{"compound": "HfO₂ layer on the (001) surface of silicon", "system": "O atom (bonded to 2 Si at 1.68 to 1.69 Å and 1 Hf at 2.72 Å; 4.3 Å from the defect's centre; 0.4 Å into the amorphous HfO2 from the interface) at a Si dangling bond (backed by three Si) with N in place of the Si (charge 0; 1.0 Å into the Si from the interface) in a stack", "method": "r²SCAN ΔSCF on HSE06 geometries", "remark": "atoms' shifts narrowly missed their lab check; one small model of the interface", "ΔE_B(O 1s) referenced to the average line position inside the a-HfO₂ layer without the defect [eV]": 1.37}
{"compound": "amorphous InGaZnO_x (In/Ga/Zn molar ratio 1/2/1)", "system": "O atom (neighbours Zn at 1.93 Å (which has 4 O), Ga at 1.96 Å (4 O), In at 2.14 Å (5 O), In at 2.58 Å (6 O); 2.04 Å from the defect) at an O vacancy with one H 3.9 Å away (charge -1; as H on metal; the missing O was bonded to 1 In, 2 Ga and 1 Zn; the metals nearest to the vacant site are Ga at 1.8 Å, In at 2.0 Å, In at 2.2 Å, Zn at 2.5 Å and In at 3.2 Å)", "method": "r²SCAN ΔSCF", "remark": "not checked against measurements; a learned potential made the glass; the structure isn't a minimum in HSE06; metals trap two of the electrons, and in HSE06 such forms are almost never as stable as charge +1; without the cell's charged background, about 0.2 eV higher per unit of positive charge", "core-electron binding energy shift ΔCEBE of O 1s from the O mean in the defect-free film [eV]": -0.95}
{"compound": "amorphous In-Zn oxide (In:Zn = 5:1)", "system": "O atom (neighbours In at 2.01 Å (which has 6 O), In at 2.12 Å (6 O), In at 2.16 Å (5 O); 2.68 Å from the defect) at interstitial H (charge -1; as H on metal; nearest metals In at 1.8 Å, Zn at 1.9 Å, In at 2.8 Å, Zn at 2.9 Å and In at 2.9 Å)", "method": "HSE06 ΔSCF on r²SCAN geometries", "remark": "not checked against measurements; a learned potential made the glass; usually not the lowest form at this charge; without the cell's charged background, about 0.2 eV higher per unit of positive charge", "core-electron binding energy shift ΔCEBE of O 1s from the O mean in the defect-free film [eV]": -0.62}
{"compound": "hydroxylated monoclinic HfO2(-111), with 2.3 terminal OH and 2.3 bridging OH per nm²", "system": "O atom (in C5CrO5; bonded to C; O-C 1.14 Å; one of 2 alike) of the adsorbed product of the step Cr(CO)6 → Cr(CO)5* + CO, coverage 0.76 per nm²", "method": "PBEsol ΔSCF on r²SCAN+rVV10 geometries", "remark": "not checked against measurements; the product may have lower forms; less sure, as electrons probably drifted into a level that the hole pulls down", "O 1s binding energy shift relative to O bonded to C in gas-phase Cr(CO)₆ [eV]": -1.12}
{"compound": "La-doped HfO₂/SiO₂ gate stack on Si(001)", "system": "O atom (bonded to 1 Si at 1.59 Å and 1 La at 2.25 Å with an angle of 143°; 3.7 Å from the defect's centre; 0.6 Å into the amorphous SiO2 from the SiO2/HfO2 interface nearest the channel's upper face) at an O vacancy with added H (charge +1; at the SiO2/HfO2 interface nearest the channel's upper face) in a stack", "method": "HSE06 ΔSCF", "remark": "atoms' shifts narrowly missed their lab check; one small model of the interface; includes a wider rearrangement of the stack; atoms move off their sites", "shift in the oxygen 1s binding energy from its average in the interior of the amorphous SiO₂ on the channel's upper face in the structure without the defect [eV]": -1.98}
{"compound": "metal-insulator-metal stack (amorphous SiO₂, Mo(110) electrodes, O excess of 1.8 atoms/nm²)", "system": "O atom (bonded to 2 Si at 1.64 to 1.66 Å with an angle of 123°; 2.8 Å from the defect's centre; 3.2 Å into the amorphous SiO2 from the electrode's outer plane) at N on O's site (1.5 Å outside the electrode's outer plane) in a stack", "method": "r²SCAN ΔSCF", "remark": "atoms' shifts narrowly missed their lab check; one small model of the interface; the stack has a lower, rebuilt form", "defect-induced shift in the O 1s binding energy of the same atom [eV]": -0.30}
{"compound": "amorphous In-Ga oxide (In:Ga = 2:1)", "system": "O atom (neighbours In at 2.10 Å (which has 6 O), In at 2.18 Å (6 O), In at 2.20 Å (4 O), In at 2.22 Å (6 O); 2.53 Å from the defect) at interstitial H (charge -1; as H on metal; nearest metals In at 1.8 Å, In at 2.3 Å, Ga at 2.5 Å, In at 3.2 Å and Ga at 3.5 Å)", "method": "LAK ΔSCF on r²SCAN geometries", "remark": "not checked against measurements; a learned potential made the glass; usually not the lowest form at this charge; without the cell's charged background, about 0.2 eV higher per unit of positive charge", "core-electron binding energy shift ΔCEBE of O 1s from the O mean in the defect-free film [eV]": -0.69}
{"compound": "rhombohedral LaAlO3", "space_group": "R-3c", "system": "Mg on Al's site next to a vacancy of Al, charge -2, atom: O with 1 O at 1.49 Å, 1 Al at 2.09 Å and 4 La at 2.59 to 2.82 Å, 1.8 Å from the defect", "method": "r²SCAN ΔSCF", "remark": "such values missed their lab check", "O 1s core-level shift relative to the perfect crystal [eV]": 1.93, "initial-state contribution to the O 1s core-level shift relative to the perfect crystal [eV]": 2.18, "final-state relaxation contribution to the O 1s BE shift from the perfect-lattice value [eV]": -0.25}
{"compound": "HfZrO₄", "space_group": "#7", "system": "complex of a magnesium atom occupying a hafnium lattice site and a tungsten atom occupying a hafnium lattice site, polar orthorhombic phase, Hf and Zr in alternate (001) planes, charge 0, atom: O with 1 W at 1.79 Å, 1 Zr at 2.33 Å and 1 Mg at 2.44 Å, 1.8 Å from the defect", "method": "HSE06 ΔSCF on r²SCAN geometries", "remark": "such values missed their lab check", "O 1s BE shift referenced to the same crystallographic site in the pristine host [eV]": 1.01, "O 1s XPS chemical shift vs. the mean of all oxygen sites in the defect-free crystal [eV]": 0.77}
{"compound": "SiO2 on Si(001) (model 3)", "system": "O atom (bonded to 2 Si at 1.61 to 1.67 Å with an angle of 134°; 3.0 Å from the defect's centre; 1.4 Å into the amorphous SiO2 from the interface) at a Si dangling bond (backed by three Si, a centre of the Pb family) with B in place of the Si (charge -1; spin moment 1 μB; 1.1 Å into the Si from the interface) in a stack", "method": "r²SCAN ΔSCF on HSE06 geometries", "remark": "atoms' shifts narrowly missed their lab check; one small model of the interface; the mean of any spin-split line", "ΔE_B(O 1s) referenced to the average line position inside the a-SiO₂ layer without the defect [eV]": -1.44}
{"compound": "amorphous InGaZnO_x (In/Ga/Zn molar ratio 3/1/1)", "system": "O atom (of a hydroxyl; neighbours Ga at 1.93 Å (which has 3 O), In at 2.27 Å (6 O), Zn at 2.28 Å (5 O); H at 1.004 Å; 1.0 Å from the defect) at interstitial H (charge -1; as a hydroxyl; nearest metals Zn at 2.5 Å, In at 2.6 Å, In at 2.6 Å, Ga at 2.6 Å and In at 2.9 Å)", "method": "r²SCAN ΔSCF", "remark": "a learned potential made the glass; metals trap two of the electrons, and in HSE06 such forms are almost never as stable as charge +1; includes a lasting rearrangement of the glass; without the cell's charged background, about 0.2 eV higher per unit of positive charge", "core-electron binding energy shift ΔCEBE of O 1s from the O mean in the defect-free film [eV]": 0.82}
{"compound": "amorphous InGaZnO_x (In/Ga/Zn molar ratio 1/4/1)", "system": "O atom (of a hydroxyl; neighbours Zn at 1.90 Å (which has 4 O), Zn at 1.95 Å (4 O), Ga at 2.26 Å (5 O); H at 1.005 Å; 1.01 Å from the defect) at interstitial H (charge +1; as a hydroxyl; nearest metals Ga at 2.3 Å, Zn at 2.4 Å, Zn at 2.4 Å, Ga at 2.7 Å and Ga at 3.0 Å)", "method": "LAK ΔSCF on r²SCAN geometries", "remark": "a learned potential made the glass; without the cell's charged background, about 0.2 eV higher per unit of positive charge", "core-electron binding energy shift ΔCEBE of O 1s from the O mean in the defect-free film [eV]": 0.78}
{"compound": "cubic Y2O3", "space_group": "Ia-3", "system": "Al on Y's site next to a vacancy of O, charge 0, on the Y site with 6 O at 2.25 to 2.33 Å, atom: O with 1 Al at 1.84 Å and 3 Y at 2.31 to 2.42 Å, 1.8 Å from the defect", "method": "PBEsol ΔSCF on r²SCAN geometries", "remark": "such values missed their lab check", "O 1s core-level shift relative to the perfect crystal [eV]": 0.15}
{"compound": "amorphous Al2O3 on amorphous InGaZnO4", "system": "O atom (bonded to 1 W at 1.82 Å, 1 Ga at 1.94 Å and 1 In at 2.40 Å; bonded to the added W; 2.5 Å into the amorphous InGaZnO4 from the interface) at W on Ga's site with added F (charge +2; at the interface) in a stack", "method": "PBEsol ΔSCF on HSE06 geometries", "remark": "atoms' shifts narrowly missed their lab check; one small model of the interface; includes a wider rearrangement of the stack; atoms move off their sites", "ΔE_B(O 1s) referenced to the average line position inside the a-InGaZnO₄ layer without the defect [eV]": 1.69, "initial-state contribution to the O 1s core-level shift relative to the mean line position inside defect-free amorphous InGaZnO₄ [eV]": 1.51, "core-hole relaxation contribution to the O 1s chemical shift vs. the defect-free a-InGaZnO₄ interior average [eV]": 0.18}
{"compound": "indium zinc oxide (amorphous, 1 In per 5 Zn)", "system": "O atom (neighbours Zn at 1.94 Å (which has 4 O), Zn at 1.95 Å (3 O), Zn at 2.02 Å (4 O), Zn at 2.11 Å (4 O); 3.54 Å from the defect) at an O vacancy holding one H (charge -1; as H on metal; the missing O was bonded to 1 In and 3 Zn; nearest metals Zn at 1.9 Å, Zn at 2.0 Å, Zn at 2.1 Å, In at 2.6 Å and Zn at 3.1 Å)", "method": "LAK ΔSCF on r²SCAN geometries", "remark": "not checked against measurements; a learned potential made the glass; metals trap two of the electrons, and in HSE06 such forms are almost never as stable as charge +1; without the cell's charged background, about 0.2 eV higher per unit of positive charge", "core-electron binding energy shift ΔCEBE of O 1s from the O mean in the defect-free film [eV]": -0.30}
{"compound": "HfO2/SiO2 on Si0.75Ge0.25(001) strained to Si", "system": "O atom (bonded to 2 Si at 1.61 to 1.64 Å with an angle of 158°; 2.2 Å from the defect's centre; at the Si0.75Ge0.25/SiO2 interface at the channel's lower face) at a Si dangling bond (backed by two Ge and one O) with added S (charge -1; 0.9 Å into the amorphous SiO2 from the Si0.75Ge0.25/SiO2 interface at the channel's lower face) in a stack", "method": "HSE06 ΔSCF", "remark": "atoms' shifts narrowly missed their lab check; one small model of the interface; the alloy is an ordered stand-in", "shift in the oxygen 1s binding energy from its average in the interior of the amorphous SiO₂ on the channel's upper face in the structure without the defect [eV]": -1.78}
{"compound": "amorphous Ga2O3", "system": "O atom (of a hydroxyl; neighbours Ga at 1.91 Å (which has 3 O), Ga at 2.00 Å (5 O); H at 0.963 Å; 0.96 Å from the defect) at interstitial H (charge -1; as a hydroxyl; nearest metals Ga at 2.5 Å, Ga at 2.6 Å, Ga at 3.1 Å, Ga at 3.1 Å and Ga at 3.2 Å)", "method": "HSE06 ΔSCF on r²SCAN geometries", "remark": "a learned potential made the glass; metals trap two of the electrons; includes a lasting rearrangement of the glass; without the cell's charged background, about 0.2 eV higher per unit of positive charge", "core-electron binding energy shift ΔCEBE of O 1s from the O mean in the defect-free film [eV]": 0.36}
{"compound": "amorphous HfO₂/monolayer WSe₂ stack", "system": "O atom (bonded to 3 Hf at 1.98 to 2.15 Å; 5.1 Å from the defect's centre; 3.3 Å into the amorphous HfO2 from the interface) at a Se vacancy with added 2 F (charge 0; 1.3 Å into the monolayer WSe2 from the interface) in a stack", "method": "r²SCAN ΔSCF on HSE06+D3(BJ) geometries", "remark": "atoms' shifts narrowly missed their lab check; one small model of the interface", "defect-induced shift in the O 1s binding energy of the same atom [eV]": -0.56}
{"compound": "amorphous Ga-Zn oxide (Ga:Zn = 1:1)", "system": "O atom (neighbours Ga at 1.85 Å (which has 4 O), Ga at 1.91 Å (4 O), Zn at 2.11 Å (4 O); 1.55 Å from the defect) at an O vacancy (charge +2; the missing O was bonded to 2 Ga and 2 Zn; nearest metals Ga at 1.8 Å, Ga at 2.0 Å, Zn at 2.1 Å, Zn at 2.6 Å and Zn at 3.4 Å)", "method": "r²SCAN ΔSCF", "remark": "not checked against measurements; a learned potential made the glass; without the cell's charged background, about 0.2 eV higher per unit of positive charge", "core-electron binding energy shift ΔCEBE of O 1s from the O mean in the defect-free film [eV]": 0.55}
{"compound": "amorphous In-Ga oxide (In:Ga = 1:5)", "system": "O atom (neighbours Ga at 1.89 Å (which has 5 O), Ga at 1.95 Å (6 O), Ga at 2.02 Å (5 O)), defect-free, quenched sample 8", "method": "r²SCAN ΔSCF", "remark": "not checked against measurements; a learned potential made the glass", "core-electron binding energy shift ΔCEBE of O 1s from the O mean in the defect-free film [eV]": -0.31}
{"compound": "Ti₃AlC(001)/m-HfO₂(001)/Ti₃AlC(001) stack", "system": "O atom (bonded to 1 Al at 1.82 Å and 2 Hf at 2.06 to 2.10 Å; bonded to the added Al; 1.8 Å into the monoclinic HfO2(001) from the electrode's outer plane) at Al on Ti's site (in the electrode's outer plane) in a stack", "method": "LAK ΔSCF on r²SCAN geometries", "remark": "atoms' shifts narrowly missed their lab check; one small model of the interface; the stack's own moments are left out", "defect-induced shift in the O 1s binding energy of the same atom [eV]": 0.06}
{"compound": "bare Al(111)", "system": "O atom (in C5H7CuO2; bonded to C and Cu) of the adsorbed product of the step Cu(acac)2 → Cu(acac)* + acac*, coverage 0.91 per nm²", "method": "RPBE ΔSCF on r²SCAN+rVV10 geometries", "remark": "not checked against measurements; the product may have lower forms", "XPS chemical shift of O 1s vs. O bonded to 2 H in H₂O(g) (adsorbate-free surface work function added) [eV]": -4.47}
{"compound": "SiO₂ (amorphous, 4.1 surface OH per nm²)", "system": "O atom (bonded to C and Hf; one of 4 alike) of intact adsorbed Hf(OEt)4, adsorption density 0.34 nm⁻²", "method": "r²SCAN ΔSCF on r²SCAN+rVV10 geometries", "remark": "not checked against measurements; one small patch, and a learned potential made the glass; the surface is metastable, as it has a lower form; at best metastable, as a reacted form is lower", "core-level O 1s binding-energy shift (relative to O bonded to C and Hf in gaseous Hf(OEt)4, a mean over 4 such atoms) [eV]": 0.12, "initial-state part of the O 1s shift (relative to O bonded to C and Hf in gaseous Hf(OEt)4, a mean over 4 such atoms) [eV]": 0.68, "final-state (screening) part of the O 1s shift (relative to O bonded to C and Hf in gaseous Hf(OEt)4, a mean over 4 such atoms) [eV]": -0.56}
{"compound": "HfO₂/SiO₂ on strained Si₀.₅Ge₀.₅(001) lattice-matched in plane to Si", "system": "O atom (bonded to 2 Si at 1.65 to 1.66 Å with an angle of 160°; 2.8 Å from the defect's centre; 2.4 Å into the amorphous SiO2 from the Si0.5Ge0.5/SiO2 interface at the channel's upper face) at a Si dangling bond (backed by one Ge, one O and one Si) with added OH (charge 0; 0.2 Å into the amorphous SiO2 from the Si0.5Ge0.5/SiO2 interface at the channel's upper face) in a stack", "method": "r²SCAN ΔSCF on HSE06 geometries", "remark": "atoms' shifts narrowly missed their lab check; one small model of the interface; the alloy is an ordered stand-in", "defect-induced shift in the O 1s binding energy of the same atom [eV]": 0.19}